DFT results

According to DFT (r2SCAN), Li3NpN3 (space group Pm-3m) has a ΔHf of -1.08 eV/atom.
According to DFT (r2SCAN), NpF5 (space group I4/m) has a ΔHf of -3.58 eV/atom.
According to r2SCAN+rVV10, AgAlCl4 (space group I-4) has a ΔHf of -1.45 eV/atom.
According to DFT (r2SCAN), NaUO2Cl2 (space group Amm2) has a ΔHf of -2.73 eV/atom.
According to DFT (r2SCAN), CaMgSi2As4 (space group I-4) has a ΔHf of -0.51 eV/atom.
At the DFT (r2SCAN) level, CaYPt2 (space group P4/mmm) shows a ΔHf of -1.15 eV/atom.
According to DFT (r2SCAN), NaAg(CN)2 (space group P63/mmc) has a ΔHf of -0.01 eV/atom.
According to DFT (r2SCAN), PmAu2Bi (space group Fm-3m) has a ΔHf of -0.65 eV/atom.